First-principles data

L10 iron platinum, +1.5% biaxial (001) strain at constant perpendicular cell length / PET-OMat-S (machine-learned potential) / frequency of the lowest Γ-point optical mode (negative values denote imaginary frequencies) 175.0 cm^-1
CsNbF6 (R-3), -1.5% uniaxial strain along [0001], other dimensions held / GGA-PBEsol / frequency of the lowest Γ-point optical mode (negative values denote imaginary frequencies) 44.56 cm^-1 / relative permittivity ε_r (electronic contribution, averaged over directions) 2.253 / direction-averaged n(0) 1.501 / linear birefringence (e-ray index minus o-ray index) 0.027
BiS3Sb, atomically thin sheet, +1.6% in-plane biaxial strain / GGA-PBEsol / frequency of the lowest Γ-point optical mode (negative values denote imaginary frequencies) 46.80 cm^-1
cubic K8S3Se (Pm-3m, #221) / MACE-MPA-0+D3(BJ) (machine-learned potential) / frequency of the lowest Γ-point optical mode (negative values denote imaginary frequencies) 68.87 cm^-1
Ta2WCo9 (R3m) / EAM (force field) / frequency of the lowest Γ-point optical mode (negative values denote imaginary frequencies) 65.88 cm^-1
L21 Co2CrSi / LDA / frequency of the lowest Γ-point optical mode (negative values denote imaginary frequencies) 250.8 cm^-1
wurtzite indium(III) nitride (P6_3mc, #186), -2.25% biaxial strain parallel to (10-10) / PET-MAD-S 1.6+D3(BJ) (machine-learned potential) / frequency of the lowest Γ-point optical mode (negative values denote imaginary frequencies) 85.89 cm^-1
cubic C4Ge3Si (P-43m, #215), -3% biaxial strain parallel to (111) / GGA-PBEsol / frequency of the lowest Γ-point optical mode (negative values denote imaginary frequencies) 210.3 cm^-1 / relative permittivity ε_r (electronic contribution, averaged over directions) 7.587 / direction-averaged n(0) 2.755
scheelite-type INaO4 / GGA-PBEsol / frequency of the lowest Γ-point optical mode (negative values denote imaginary frequencies) 86.36 cm^-1
hexagonal AgIn (P-6m2, #187), +2.25% strain along [11-20], no Poisson relaxation / RPBE / frequency of the lowest Γ-point optical mode (negative values denote imaginary frequencies) 57.13 cm^-1
2H-chromium diselenide / rev-vdW-DF2 / frequency of the lowest Γ-point optical mode (negative values denote imaginary frequencies) 26.56 cm^-1
hexagonal Hg2Th (P6_3/mmc, #194), -2.4% biaxial strain parallel to (10-10) / GGA-PBEsol / frequency of the lowest Γ-point optical mode (negative values denote imaginary frequencies) 56.54 cm^-1